PBEsol run on cluster of 5 Mo atoms on the bare monoclinic HfO2(-111) surface, most favorable adsorption geometry found, cluster unreacted with the surface (remark: the same calculation in r2SCAN+rVV10 missed its lab check; rests on an intact structure that is metastable against reacting with the surface; the program warned about an electronic state) finished: dissociation energy for loss of one atom as an isolated adatom = 3.80 eV
HSE06 on r2SCAN geometries run on amorphous InGaZnO_x (In/Ga/Zn molar ratio 2/1/1), O atom (neighbours Zn at 1.99 Å (which has 4 O), In at 2.07 Å (5 O), In at 2.24 Å (6 O); 2.63 Å from the defect) at interstitial H (charge -1; as H on metal; nearest metals In at 1.7 Å, In at 2.1 Å, Zn at 2.5 Å, In at 3.2 Å and In at 3.4 Å) (remark: such values missed their lab check; a learned potential made the glass; usually not the lowest form at this charge; includes a lasting rearrangement of the glass) finished: electric quadrupole coupling constant C_Q of the O-17 nucleus = -3.03 MHz, EFG tensor asymmetry = 0.77
transition-state theory on optB88-vdW//r2SCAN+rVV10 run on non-crystalline Al2O3 with 7.2 surface OH groups per square nanometer, reaction O-H* + MoCl5 → O-MoCl4* + HCl at a full inhibitor layer of ethanol (bound by EtOH + OH* → C2H5O* + H2O; 5.4 per nm²), 1.11 nm² slab cell, gas phase at 10 Pa (remark: not checked against measurements; from a constrained structure, not a true saddle; one patch of a glass that a learned potential made; the slab has a lower form; with estimated vibrations) finished: lg(k/s⁻¹) for the reaction starting from the adsorbed state, 400 °C = -1.9
HSE06-D3(BJ)//r2SCAN+rVV10 run on H-terminated Si(110) except at the reaction site, reaction Br* + H* → HBr(g) (recombinative desorption) at two bonded surface atoms (Ge-Br and Ge-H), surface supercell of 1.25 nm² (remark: not checked against measurements) finished: reaction energy with products at infinite separation = 2.40 eV, reaction energy with products still adsorbed = 2.00 eV, energy needed to release the adsorbed product into the gas phase = 0.40 eV
scalar-relativistic PBE0 run on free pair of neutral antimony atoms, lowest electronic state found, head-on collision, vs. center-of-mass energy (remark: not checked against measurements) finished: minimum approach distance at an energy of 1000 eV = 0.736 Å, minimum approach distance at an energy of 3000 eV = 0.531 Å
r2SCAN+rVV10 run on amorphous Si3N4 surface with 4.3 NH2 nm⁻² and 4.3 NH nm⁻², reaction N-H* + Mo(NMe2)4 → N-Mo(NMe2)3* + HNMe2 (Mo(NMe2)4 = tetrakis(dimethylamido)molybdenum) at a full inhibitor layer of acetic acid (bound by AcOH + NH2* → C2H3O2* + NH3; 4.3 per nm²), less one molecule per cell,, supercell area of 1.16 nm² (remark: not checked against measurements; its edge-sharing tetrahedra may be unusually reactive; its electronic state is in doubt; one patch of a glass that a learned potential made; the slab has a lower form) finished: E(adsorbed products) − E(separated reactants) = -0.40 eV
r2SCAN+rVV10//rev-vdW-DF2 run on the reaction Co(iPr-dad)* → Co* + iPr-dad* on Si-terminated CoSi2(111), iPr-dad: 1,4-diisopropyl-1,4-diazabutadiene (remark: the same calculation in rev-vdW-DF2 missed its lab check; the saddle has no imaginary mode on a rigid slab; the surface itself rearranges; a much lower path may exist; DFT didn't follow the whole path) finished: barrier height from the adsorbed reactant to the transition state = 1.67 eV
r2SCAN + Landauer transport run on tantalum at a Σ5 (001) twist boundary in body-centered cubic molybdenum, sitting substitutionally on Mo positions, solute excess counted as 2.01 solute atoms per nm² (remark: this method missed its lab check on pure metals' clean boundaries; may not be converged) finished: segregation-induced change in GB specific resistance = 0.060 fΩ m², specific resistance (resistance × area) = 1.17 fΩ m², electron reflection coefficient R (mean) = 59.2 %, areal Landauer conductance = 0.5047 ×10¹⁵ S/m²
ωB97M-V/SMD//B3LYP-D4 run on the aqueous cleavage of the Si-O bond of SiF3-OB(OH)2 (a cluster model of borosilicate glass) by HF with H3O⁺, 3 further explicit waters, etchant at 1 mol/L, its parts already together, associative path (remark: this method missed its lab check) finished: Gibbs free energy of association of the separated reactants into the reactant complex at 25 °C = 29.3 kJ mol⁻¹, relative Gibbs energy of TS1 (Si-F bond forming and H transfer, 25 °C, separated reactants taken as zero) = 45.2 kJ mol⁻¹, Gibbs free energy of the first intermediate (adduct) relative to the separated reactants at 25 °C = 11.2 kJ mol⁻¹, relative free energy at 25 °C of the adduct formed as the second intermediate, with the sum of the isolated reactants set to zero = 8.8 kJ mol⁻¹, relative Gibbs energy of TS3 (Si-O scission, 25 °C, separated reactants = 0) = 17.1 kJ mol⁻¹, ΔGPC relative to isolated reactants (T = 25 °C) = 10.7 kJ mol⁻¹
PBE0-D3(BJ)//ωB97X-D3(BJ) run on the gas-phase ion-pair formation e⁻ + Ru(allyl)2(cod) → Ru(allyl)2⁻ + cod⁺ + e⁻, cod: 1,5-cyclooctadiene (remark: not checked against measurements) finished: reaction threshold energy from thermochemistry at 0 K = 9.58 eV
ωB97M-V//ωB97X-D3(BJ) run on the gas-phase dissociative electron attachment e⁻ + PCl2(NEt2) → PCl(NEt2) + Cl⁻ (remark: not checked against measurements) finished: reaction threshold energy from thermochemistry at 0 K = -0.01 eV
RPBE on r2SCAN+rVV10 geometries run on short-circuited Pt(111)/wurtzite AlN(0001)/Pt(111) capacitor, single-domain film of 10 cation layers, abrupt interfaces, fcc-Pt coherently strained to the film (remark: the same calculation in HSE06 missed its lab check; an electrode reconstructed) finished: Φn (P pointing away from the interface) = 3.03 eV, n-type Schottky barrier with polarisation pointing towards the interface = 3.06 eV, Schottky barrier for holes ΦBp (P away from the contact) = 1.31 eV, Schottky barrier for holes ΦBp (P toward the contact) = 1.29 eV
CCSD(T)//ωB97X-D3(BJ) run on reaction CrO2Cl(NH2)(g) + e⁻ → CrO2Cl⁺(g) + NH2(g) + 2e⁻ (remark: not checked against measurements; some of this molecule's thresholds have a large triples correction) finished: reaction threshold energy from thermochemistry at 0 K = 13.52 eV
ωB97M(2) with measured sublimation enthalpies and rev-vdW-DF2's formation energy of the solid run on the reaction NiCp(NO)(g) + 2 Al(CH3)3(g) → NiAl(s) + Al(CH3)2Cp(g) + HCN(g) + CO(g) + 3/2 H2(g) + 2 CH4(g) (remark: the same calculation in ωB97M-V missed its lab check) finished: heat of reaction at 298 K (ΔH) = -1.71 eV
r²SCAN run on missing In atom with H added, near the boundary of amorphous Al2O3 on amorphous In3GaZn2O8, depth in a-In3GaZn2O8 = 2.3 Å, relative to interface 1 (remark: one site in one model; includes a wider rearrangement of the stack; the passivant doesn't stay bonded at the defect; not checked against measurements) finished: binding energy relative to interstitial H 5.3 Å into amorphous In3GaZn2O8, bound positive, Fermi level at the amorphous In3GaZn2O8 valence band edge = -0.28 eV
LAK ΔSCF on r2SCAN geometries run on amorphous In-Ga mixed oxide with a molar In-to-Ga ratio of 1:1, O atom (neighbours Ga at 1.90 Å (which has 4 O), Ga at 2.01 Å (5 O), Ga at 2.08 Å (6 O), In at 2.25 Å (6 O); 3.87 Å from the defect) at interstitial H (charge -1; as H on metal; nearest metals In at 1.9 Å, In at 2.3 Å, In at 2.7 Å, In at 3.2 Å and Ga at 3.4 Å) (remark: not checked against measurements; a learned potential made the glass; usually not the lowest form at this charge; without the cell's charged background, about 0.2 eV higher per unit of positive charge) finished: ΔEB(O 1s) with respect to the pristine-film O average = 0.19 eV
transition-state theory on optB88-vdW//r2SCAN+rVV10 run on clean (110) surface of tungsten, reaction AlMe3 → AlMe2* + Me* (AlMe3 = trimethylaluminium) at a full inhibitor layer of (dimethylamino)trimethylsilane (bound by SiMe3(NMe2) → SiC5H14N* + ½ H2; 2.0 per nm²), 1.48 nm² slab cell, gas phase at 10 Pa (remark: not checked against measurements; the product can fall back, so it assumes a further step that takes 1 s; with estimated vibrations) finished: log10 of the site-normalised net rate (s⁻¹) at 150 °C, parallel reactions not considered = 0.5, log10 of the site-normalised net rate (s⁻¹) at 250 °C, parallel reactions not considered = -2.5, log10 of the site-normalised net rate (s⁻¹) at 350 °C, parallel reactions not considered = -4.5
LAK on r2SCAN geometries run on amorphous In-Zn mixed oxide with a molar In-to-Zn ratio of 2:1, O atom (of a hydroxyl; neighbours In at 2.22 Å (which has 6 O), In at 2.24 Å (6 O), In at 2.65 Å (6 O); H at 0.974 Å; 0.97 Å from the defect) at interstitial H (charge -1; as a hydroxyl; nearest metals Zn at 2.6 Å, In at 2.7 Å, In at 2.8 Å, Zn at 2.9 Å and In at 3.1 Å) (remark: such values missed their lab check; a learned potential made the glass; it may ionize in a larger cell; metals trap two of the electrons, and in HSE06 such forms are almost never as stable as charge +1) finished: electric quadrupole coupling constant C_Q of the O-17 nucleus = -6.02 MHz, EFG tensor asymmetry = 0.09
RPBE//rev-vdW-DF2 run on reaction AlH2(Me-amd)* → AlH(Me-amd)* + H* on Rh(111), Me-amd: N,N'-dimethylacetamidinate (remark: a bond is so stretched that an adsorbate may be little more than its pieces; the path may not begin at the reactant's pose; no saddle was found on the path) finished: activation energy along the proposed path, from the adsorbed reactant = 0.00 eV
HSE06 on r2SCAN geometries run on hexagonal zinc(II) oxide [No. 186], slip by 1/3[2-1-10] on the (0001) plane, shuffle-type slip plane (remark: not checked against measurements) finished: γus (normal and lateral relaxation) = 1177 mJ/m²
r2SCAN+rVV10//rev-vdW-DF2 run on Ru(0001) with adsorbed CH3NH2 (remark: the same calculation in rev-vdW-DF2 missed its lab check) finished: adsorbate binding energy (negative = attractive) = -1.52 eV, E_form (ref. CH4(g), NH3(g), H2(g)) = -0.38 eV
HSE06 run on Si2ON2 [Cmc21], F on O's site (remark: the carriers may be the host's own; a further charge may be stable; this method missed its lab check) finished: highest stable defect charge state = 1 e
harmonic transition-state theory on optB88-vdW//rev-vdW-DF2 run on reaction Al(N(CH3)2)2(iPr-amd)* → Al(N(CH3)2)2* + iPr-amd* on Al/Co-terminated CoAl(110), iPr-amd: N,N'-diisopropylacetamidinate (remark: the same calculation in rev-vdW-DF2 missed its lab check on barriers) finished: log10 k_fwd (s⁻¹) at 200 °C = 10.2, log10 k_fwd (s⁻¹) at 300 °C = 10.5, log10 k_fwd (s⁻¹) at 400 °C = 10.7, log10 of the reverse rate coefficient in s⁻¹ per surface site at 300 °C, for unit coverages of the reacting species = 7.6, log10 of the reactive sticking probability at 300 °C = 0.0
HSE06 on r2SCAN geometries run on amorphous In-Ga mixed oxide with a molar In-to-Ga ratio of 3:1, O atom (bonded to 4 In; to 3 In without the defect; 2.66 Å from the defect) at an O vacancy holding two H (charge +2; as one H on metal and a hydroxyl; the missing O was bonded to 3 In; nearest metals In at 1.8 Å, In at 2.2 Å, In at 2.3 Å, In at 3.7 Å and In at 3.7 Å) (remark: such values missed their lab check; a learned potential made the glass) finished: electric quadrupole coupling constant C_Q of the O-17 nucleus = 1.26 MHz
r²SCAN run on tetragonal tantalum trialuminide [No. 139], brittle cleavage parallel to the (110) crystallographic plane, D022 structure, cut between atomic planes 1.36 Å apart, with Al outermost on one side and Ta and Al on the other finished: traction at a rigid opening displacement of 0.15 Å = 16.4 GPa, traction at a rigid opening displacement of 0.3 Å = 25.9 GPa, traction at a rigid opening displacement of 0.45 Å = 30.8 GPa, traction at a rigid opening displacement of 0.6 Å = 32.5 GPa, traction at a rigid opening displacement of 0.8 Å = 31.0 GPa, traction at a rigid opening displacement of 1.05 Å = 25.1 GPa
PBEsol on HSE06 geometries run on zinc-blende gallium(III) arsenide [No. 216], defect pair of a vacancy on the gallium sublattice and a nitrogen-for-arsenic substitution, charge state -1, S = 1, approximately Cs symmetry finished: total arsenic spin population = 1.61 electrons, total gallium spin population = 0.34 electrons, total nitrogen spin population = 0.05 electrons
HSE06-D3(BJ)//r2SCAN+rVV10 run on α-cristobalite SiO2(101) with 4.9 single silanols per nm², etch step (*NH)2(*O)SiF + HF(g) + HF(g) → (*NH)(*O)SiF2···*NH2 + HF(g) (HF adding across the Si-N back bond, with a second HF as the proton's relay; NH in place of two of the site's O neighbours), 1.63 nm² cell (remark: not checked against measurements; a better way to the gas may need less) finished: energy of the desorbed gaseous product relative to its adsorbed state = 0.61 eV
r2SCAN+rVV10//rev-vdW-DF2 run on SiCl2CH2CHCH2 adsorbed on the Co/Si termination of CoSi(100) (remark: the same calculation in rev-vdW-DF2 missed its lab check; the slab's lower magnetic state isn't used) finished: ΔE_form (ref. CH4(g), SiH4(g), HCl(g), H2(g)) = -1.01 eV
LDA run on TiO2:Al,F (rutile, 1 Al_Ti + 1 F_O in 8 f.u.), lowest-energy configuration found, (001) film under +2% biaxial strain, space group Cm, ideal rutile axes with a ≤ b (remark: the same calculation in r2SCAN+rVV10 missed its lab check; the cell is polar, so this may be a frozen ferroelectric's response; r2SCAN+rVV10 missed a lab check of how strain shifts anatase's soft mode; undoped rutile TiO2 comes out much too soft) finished: soft phonon frequency for polarization along a = 94 cm-1, soft phonon frequency for polarization along b = 94 cm-1, polar soft-mode frequency ωSM along c = 111 cm-1, fraction of the a-axis ionic permittivity due to the soft mode = 0.15, soft-mode share of the b-axis lattice permittivity = 0.15, soft-mode dielectric strength normalised to the sum over all polar phonons (E ∥ c) = 0.69
HSE06 (partly with r2SCAN force constants) + T-matrix and Boltzmann transport run on wurtzite GaN [P63mc], interstitial Li, charge +1, no free-carrier scattering, averaged over directions (remark: the same calculation in r2SCAN missed its lab check on dopants that give free carriers; the defect's scattering is probably a little low) finished: defect density required to reduce the lattice thermal conductivity by 10% at 300 K = 1.5e+19 cm⁻³, defect density required to reduce the lattice thermal conductivity by 50% at 300 K = 3.6e+20 cm⁻³
ωB97X-D3(BJ) run on gaseous tBu-dad, name: 1,4-di-tert-butyl-1,4-diazabutadiene finished: energy of zero-point vibrations = 7.868 eV
r²SCAN run on polar orthorhombic (Pca21) Hf0.5Zr0.5O2 with La on 6.25% of the cation sites, Ga on 6.25% of the cation sites and compensating vacancies on 3.12% of the O sites, stress-free, one quasi-random Hf14Zr14La2Ga2O62 cell, uniform polarization reversal with the polar and spacer layers swapping roles (remark: the same calculation in r2SCAN+rVV10 missed its lab check; real films switch at far lower fields) finished: Ec (intrinsic, max. path slope, forward) = 8.5 MV/cm, backward-switching intrinsic Ec, from the steepest gradient of the energy–polarization path = 5.4 MV/cm